Tl2Mn3Cl8 [C2/m] by r2SCAN+U+rVV10 => volume 27.4 Å³/atom
FrSm2CuS4 [Cmcm, orthorhombic] by r2SCAN+rVV10 => volume 25.4 Å³/atom
Ca3Mn3(AsO4)4 [P2_1/c, monoclinic] by r2SCAN+U => volume 14.0 Å³/atom
Cs2Ag2NpSe4 [C2/m, monoclinic] by r2SCAN+rVV10 => volume 29.5 Å³/atom